DFT results

| formula | space group | case | method | remark | result |
|---|---|---|---|---|---|
| InB4N5 | Imm2, No. 44 | under 4.5 GPa | GGA-PBEsol | - | minimum optical phonon frequency ω_min at the Γ point (imaginary modes negative) 158.9 cm^-1; mean phonon thermal conductivity κph at a temperature of 300 K 84.55 W/m-K; mean phonon thermal conductivity κph at 300 K, excluding phonon-isotope scattering 91.06 W/m-K |
| CdIn4P4Se | R3m | +1.2% shear strain between [1-100] and [11-20] | HSE06 | - | minimum optical phonon frequency ω_min at the Γ point (imaginary modes negative) 34.28 cm^-1 |
| beta-cristobalite SiO2 | I-42d, No. 122 | shear strain of +3% between the [110] and [001] directions | r²SCAN | - | minimum optical phonon frequency ω_min at the Γ point (imaginary modes negative) 132.7 cm^-1 |
| PbGe3 | P-4m2 | - | PET-OMat-S (machine-learned potential) | metallic, and in good metals electrons carry most of the heat; the lattice part leaves out scattering by electrons, so may be too high | minimum optical phonon frequency ω_min at the Γ point (imaginary modes negative) 42.98 cm^-1; mean phonon thermal conductivity κph at a temperature of 300 K 10.79 W/m-K; lattice thermal conductivity perpendicular to the c axis at 300 K 12.00 W/m-K; c-axis lattice thermal conductivity at 300 K 8.357 W/m-K; mean phonon thermal conductivity κph at 300 K, excluding phonon-isotope scattering 11.07 W/m-K |